crystal & case & theory & static dielectric constant ε_0 & observed \\
\hline
alpha-Ge3N4 & -0.8% biaxial strain in the (0001) plane & DFT-PBEsol & 10 & Ge3N4 (amorphous): static permittivity = 8 (CVD film) \\